Calculated properties

Calculations on the gas-phase dissociation Nb(O)Et3⁻ → NbEt3 + O⁻ with ωB97M-V//ωB97X-D3(BJ) (remark: not checked against measurements) yield a 0 K dissociation energy of 6.98 eV. With ωB97M-V//ωB97X-D3(BJ), we obtain for the gas-phase dissociation V(NtBu)Br3⁺ → VBr3 + NtBu⁺ (rearranged) (remark: not checked against measurements; the double hybrid and the other functionals disagree) a 0 K dissociation energy of 0.00 eV. With ωB97M-V//ωB97X-D3(BJ), we obtain for the gas-phase dissociation Ti(NHtBu)(OMe)3⁺ → Ti(OMe)3 + NHtBu⁺ (rearranged) (remark: not checked against measurements) a 0 K dissociation energy of 0.69 eV. Calculations on the gas-phase dissociation Cu(acac)(NMe3)⁺ → Cu(NMe3) + acac⁺ (rearranged) (acac: acetylacetonato) with ωB97M-V//ωB97X-D3(BJ) (remark: not checked against measurements; the double hybrid and the other functionals disagree) yield a 0 K dissociation energy of 6.02 eV. With ωB97M-V//ωB97X-D3(BJ), we obtain for loss of CO from gas-phase Cr(C2H4)(CO)4⁺ to form Cr(C2H4)(CO)3⁺ (remark: not checked against measurements; far from the other functionals; the double hybrid and the other functionals disagree; a ground state's spin is unsure) a 0 K dissociation energy of 0.43 eV. With ωB97M-V//ωB97X-D3(BJ), we obtain for the gas-phase dissociation Ti(GeH3)(NMe2)3⁻ → Ti(NMe2)3⁻ + GeH3 (remark: not checked against measurements; a ground state's spin is unsure) a 0 K dissociation energy of 3.35 eV. Calculations on the gas-phase dissociation Sc(OH)(OEt)2⁺ → Sc(OEt)2 + OH⁺ with ωB97M-V//ωB97X-D3(BJ) (remark: not checked against measurements) yield a 0 K dissociation energy of 9.56 eV. Calculations on the gas-phase dissociation SbCl3(NMe3)⁺ (in loosely held pieces) → SbCl3 + NMe3⁺ with ωB97M-V//ωB97X-D3(BJ) (remark: not checked against measurements) yield a 0 K dissociation energy of 0.57 eV. Calculations on the gas-phase dissociation PtHMe(cod)⁺ → PtHMe⁺ + cod (cod: 1,5-cyclooctadiene) with ωB97M-V//ωB97X-D3(BJ) (remark: not checked against measurements) yield a 0 K dissociation energy of 3.45 eV. Calculations on the gas-phase dissociation Se(NH2)(NHtBu)⁺ → Se(NHtBu)⁺ + NH2 with ωB97M-V//ωB97X-D3(BJ) (remark: not checked against measurements; the ion is at best metastable) yield a 0 K dissociation energy of 2.58 eV. Calculations on the gas-phase dissociation MgCp2(NH3)⁺ → MgCp(NH3) + Cp⁺ with ωB97M-V//ωB97X-D3(BJ) (remark: not checked against measurements) yield a 0 K dissociation energy of 4.68 eV. With ωB97M-V//ωB97X-D3(BJ), we obtain for the gas-phase dissociation ZrF4(NCMe)⁻ (rearranged) → ZrF4⁻ + MeCN (NCMe: acetonitrile) (remark: not checked against measurements; the ion may have a lower form) a 0 K dissociation energy of 0.87 eV.